Computed values

formula & symmetry & case & functional & remark & result & experiment \\
\hline
W2CrMo3 & Amm2 & - & revTPSS & - & density of states within about 0.4 eV of the Fermi energy 0.641 states/eV per atom & - \\
Zr2Ge & I4/mcm & - & r²SCAN & without LO-TO splitting & top zone-centre optical mode 258 cm-1 & - \\
LiBiS2 & R-3m & +1.5% biaxial strain in the (0001) plane & GGA-PBEsol & - & total energy per atom referenced to zero strain 3.031 meV atom⁻¹; mean in-plane normal stress in the tension-positive convention 1.561 GPa & - \\
Hf3Ru2Fe & P4/mmm & - & GGA-PBEsol & - & volume 16 Å³ per atom & - \\
SnPb3SSe3 & R3m & - & PET-OMat-S (machine-learned potential) & - & volume 29 Å³ per atom & - \\
MgCdO2 & R3m & - & GGA-PBEsol & doubtful & average ε∞ 4.916; mean phonon thermal conductivity κph at a temperature of 300 K 22.17 W/mK; lattice thermal conductivity perpendicular to the c axis at room temperature 26.34 W/mK; isotropic average of the lattice thermal conductivity tensor at room temperature in the absence of isotopic disorder 23.56 W/mK; mean long-wavelength refractive index 2.217 & - \\
Sr2MgZn & P4/mmm & +1.12% shear strain between [100] and [001] & PBEsol+SOC & - & lowest optical-branch frequency at the BZ center (negative for an imaginary mode) 79.34 cm-1 & - \\
PtNi3Al4 & Im-3m & - & PET-OMat-S (machine-learned potential) & - & formation energy per atom -0.7 eV atom⁻¹ & - \\
VIrNi & P63/mmc & - & r²SCAN & - & mass per unit volume 13.36 g/cm³; ⟨dNN⟩ 2.439 angstrom; a-axis length 4.061 angstrom; lattice parameter c 5.254 angstrom; mean distance d_avg of the 11 nearest atoms from the Ni site 2.583 angstrom & - \\
HfTi2SiC4 & P3m1 & - & BEEF-vdW & - & hole eff. mass (directional harmonic avg.) 1.208 m0 & - \\
KNaAg2Se2 & P-3m1 & - & PBEsol+D3(BJ) & doubtful: it relaxed to a cell whose proportions differ from the given one's by over 8% & calculated band gap Eg 0.1 eV & - \\
S & C2221 & -0.75% biaxial strain in the (001) plane & DD-RSH-CAM & - & calculated min. direct gap 3.496 eV & - \\
Ti2NbC2Si & P-6m2 & - & r²SCAN & - & mass per unit volume 5.415 g/cm³; ⟨dNN⟩ 2.235 angstrom; a-axis length 3.104 angstrom; lattice parameter c 17.69 angstrom; mean distance d_avg of the 3 nearest atoms from the Nb site 2.174 angstrom & - \\
Sr2AuP & Fm-3m & - & r2SCANh & - & calculated band gap Eg 1.2 eV & - \\
PbSi6C7 & R3m & - & HISS+SOC & - & calculated band gap Eg 1.2 eV & - \\
Pb2MnO2Cl2 & I4/mmm & - & LDA & doubtful: it includes the strain energy of another functional's geometry & formation energy per atom -1.4 eV atom⁻¹ & - \\
AgCu4In & F-43m & - & r2SCAN+SOC & doubtful: it includes the strain energy of another functional's geometry & formation energy per atom 0.0 eV atom⁻¹ & - \\
HfZr2Pt3Sn3 & Amm2 & - & r²SCAN & - & lowest optical-branch frequency at the BZ center (negative for an imaginary mode) -57.56 cm-1 & - \\
MgScTi & P4/nmm & - & MACE-MPA-0 (machine-learned potential) & - & lowest optical-branch frequency at the BZ center (negative for an imaginary mode) 91.49 cm-1 & - \\
CsRb3AuI2Cl & Pm & - & SevenNet-l3i5+D3(BJ) (machine-learned potential) & - & Hill shear modulus 4.85 GPa; polycrystalline Young's modulus (Hill) 12.96 GPa; highest Γ-point phonon frequency of the simulation cell 111.6 cm-1; mixing enthalpy with respect to P2/m Rb4AuI2Cl and P2/m Cs4AuI2Cl 0.083 meV atom⁻¹; Poisson's ratio (Voigt–Reuss–Hill average) 0.335; polycrystalline P-wave velocity 2.203 km/s & - \\
Ta2WAl & Fm-3m & - & GGA-PBEsol & - & directionally averaged resistivity–mean free path product 8.173 10⁻¹⁶ Ω m² & - \\
ZnInAsS & R3m & - & HSE & - & mass per unit volume 4.868 g/cm³; ⟨dNN⟩ 2.478 angstrom; a-axis length 4.125 angstrom; lattice parameter c 19.95 angstrom; mean distance d_avg of the 4 nearest atoms from the S site 2.503 angstrom & - \\
Ba2CuAuO4 & P4/mmm & -3% biaxial strain in the (100) plane, other dimensions held & LDA & - & calculated band gap Eg 0.0 eV & - \\
LaFBr2 & P63/mmc & -1.5% uniaxial strain along [11-20] & r2SCAN+D3(BJ) & without LO-TO splitting & top zone-centre optical mode 322 cm-1 & - \\
SbSeBr & P21/m & - & rVV10 & - & lowest optical-branch frequency at the BZ center (negative for an imaginary mode) 49.26 cm-1 & - \\
CsRbNa2Se2 & P4mm & - & rSCAN & doubtful: it includes the strain energy of another functional's geometry & formation energy per atom -1.3 eV atom⁻¹ & - \\
BeTe & F-43m & +0.5% uniaxial strain along [001] & SCAN & - & calculated min. direct gap 3.983 eV & unstrained BeTe (F-43m): smallest direct gap 4.1 eV (298 K) \\
Sr2SbSnAs & P21/m & - & GGA-PBEsol & - & bulk modulus K 32 GPa & - \\
HfRh2Ni & P4/mmm & - & GAM & - & density of states within about 0.2 eV of the Fermi energy 1.226 states/eV per atom; mean Fermi speed 2.692 10⁵ m/s & - \\
Ca2AuCu & Fm-3m & - & vdW-DF-cx & - & density of states within about 0.2 eV of the Fermi energy 0.708 states/eV per atom; mean Fermi speed 6.159 10⁵ m/s; Hill shear modulus 27.61 GPa; polycrystalline Young's modulus (Hill) 71.30 GPa; stiffness matrix element C11 80.41 GPa; stiffness matrix element C12 45.26 GPa & - \\
Ba2HgGe & Fm-3m & - & PET-OMAD-S (machine-learned potential) & without LO-TO splitting & top zone-centre optical mode 92 cm-1 & - \\
Sr2ZrAlO6 & Fm-3m & - & PET-OMAD-S (machine-learned potential) & - & polycrystalline P-wave velocity 7.018 km/s; transverse elastic wave velocity in the polycrystal 3.811 km/s; elastic-constant Debye temperature TD 547.7 K & - \\